Computed values

Formula, Symmetry, Case, Theory, Remark, Result, observed
triclinic calcium carbide, "P-1, No. 2", initialized in form 2 of P-1, GGA-PBEsol, -, ρ 2.252 g cm⁻³; average nearest-neighbor distance 1.689 Å; lattice parameter a 3.789 Å; length of lattice vector b 3.926 Å, CaC2 (triclinic): density 2.2 g/cm³ (pycnometric)
cubic Ba2 Hf1 O6 Ti1, "Fm-3m, No. 225", -, PBE0, doubtful: it includes the strain energy of another functional's geometry, configurational energy (Pmm2 ordering taken as zero) 0.446 meV per atom, -
hexagonal nickel nitride, "P6_322, No. 182", -, r²SCAN, -, "near-Fermi-level density of states (DOS, window half-width ≈ 0.2 eV) 0.572 states/eV per atom", -
tetragonal As1 Hg1 Na1, "P4/nmm, No. 129", -, SevenNet-0 (machine-learned potential), doubtful: it relaxed to a cell whose proportions differ from the given one's by over 8%, lowest optical phonon frequency at Γ (imaginary shown as negative) -39.44 cm⁻¹, -
tetragonal strontium zirconate, "P4mm, No. 99", -, r²SCAN, doubtful, "⟨dNN⟩ (Sr site, 4-fold coordination) 2.717 Å", -
orthorhombic Mo1 O9 W2, "Cmmm, No. 65", -2.4% strain applied along the [010] axis, GGA-PBEsol, -, theoretical bandgap 0.26 eV, -
tetragonal Pb1 Te2 Zn1, "I4/mcm, No. 140", -, GGA-PBE, -, formation energy -0.29 eV/atom, -
monoclinic Cd1 Se3 Zn2, "Cm, No. 8", Cm atomic arrangement, PET-MAD-S 1.6 (machine-learned potential), -, formation energy -0.82 eV/atom, -
tetragonal F6 Mg2 Rb1 Tl1, "P4/mmm, No. 123", -, PET-MAD-S 1.6 (machine-learned potential), -, formation energy -3.33 eV/atom, -
trigonal Ga3 In1 S1 Se3, "P3m1, No. 156", at a pressure of 1.5 GPa, r2SCAN+D3(BJ), -, mean atomic volume 23.8 A^3/atom, -
In2O3, Pbcn, +1% biaxial strain in the (001) plane, r²SCAN, -, me* 0.17 m_0, unstrained In2O3 (Ia-3): electron mass 0.3 m_e (crystalline)
orthorhombic Co1 O3 Rb1 Tl2, "Pmmn, No. 59", -, PBE+U, -, lattice parameter a 6.206 Å; length of lattice vector b 7.089 Å; unit cell dimension c 7.830 Å, -
cubic In1 K2 Tl1, "F-43m, No. 216", -, MS2, doubtful: it includes the strain energy of another functional's geometry, formation energy -0.05 eV/atom, -
monoclinic Fe1 Ni1 Si2, "P2_1, No. 4", -3% (001) biaxial strain, GGA-PBEsol, -, theoretical bandgap 0.00 eV, -
tetragonal Au3 Se2, "P-42_1m, No. 113", -, r2SCAN+rVV10, -, "near-Fermi-level density of states (DOS, window half-width ≈ 0.2 eV) 0.707 states/eV per atom", -
half-Heusler TiCoAs, F-43m, -, r2SCAN+rVV10, doubtful, hole effective mass (harmonic mean over directions) 0.661 m_0, -
orthorhombic bismuth tungstate, "Cmce, No. 64", -, r²SCAN, doubtful, hole effective mass (harmonic mean over directions) 1.912 m_0, -
orthorhombic Pd1 Pt1 W1, "Imm2, No. 44", -3.6% (001) biaxial strain, PET-OMAD-S (machine-learned potential), -, total energy per atom referenced to zero strain 69.58 meV per atom; mean in-plane normal stress in the tension-positive convention -21.82 GPa, -
rhombohedral barium titanate, "R3m, No. 160", -1.2% strain applied along the [1-100] axis, GGA-PBE, -, mean ε_trans 0.492 %, -
Sr2MnVO6, P4/mmm, -, SevenNet-l3i5 (machine-learned potential), -, mean atomic volume 12.0 A^3/atom, -
W3HfS4Se4, P-6m2, -, GGA-PBEsol, -, "near-Fermi-level density of states (DOS, window half-width ≈ 0.4 eV) 0.172 states/eV per atom", -
monoclinic Pt1 S8 Sn1 Zr2, "C2/m, No. 12", -, GGA-PBE, -, configurational energy relative to the ordered C2/m structure containing 67% unlike pairs -0.131 meV per atom, -
monoclinic Ag1 Au5, "P2/m, No. 10", "+2.4% equibiaxial strain in (001), other strain components zero", EAM (force field), -, total energy per atom referenced to zero strain 18.50 meV per atom; mean in-plane normal stress in the tension-positive convention 6.717 GPa, -
WMo3S8, Pmm2, -, GGA-PBE, doubtful, me* 0.73 m_0, -